Calculated properties

With transition-state theory on optB88-vdW//r2SCAN+rVV10 (no better than guessing on published processes), we obtain for the initial uptake of Mo(C6H6)2 after the inhibitor acetylacetone (enol) (100 Pa; a layer with a one-molecule gap in each cell wherever it stays) on adsorbate-free Mo(110) against non-crystalline Si$_3$N$_4$ with 4.3 NH$_2$ and 4.3 NH per square nanometre (precursor pressure at the surface 10 Pa) (remark: r2SCAN+rVV10 missed its lab check on sticking probabilities; first steps on ideal surfaces, not a film's selectivity; one patch of a glass that a learned potential made; the slab has a lower form; this approach missed its lab check on selectivity; uptake on Mo(110) is rough; uptake on Si3N4 may be too low) an orders of magnitude by which uptake on Mo(110) is faster than on Si$_3$N$_4$ at 150 °C of -12.2, an orders of magnitude by which uptake on Mo(110) is faster than on Si$_3$N$_4$ at 250 °C of -10.0 and an orders of magnitude by which uptake on Mo(110) is faster than on Si$_3$N$_4$ at 350 °C of -8.4.